Within r²SCAN+rVV10, PtSi2O4 (P21/c) (under uniaxial strain of -3% in the [100] direction, other dimensions fixed) is found to have a mean NN distance of 1.775 Å, a minimum first-shell coordination distance d_min of O of 1.732 Å and a d_max from O to its first coordination shell of 2.187 Å.
Within r²SCAN+D3(BJ), V3ZrS3Se5 (Cm) (on the lattice of Hf3ZrS3Se5) is found to have a mean NN distance of 2.464 Å and an average distance from the V site to its 6 nearest neighbors of 2.527 Å.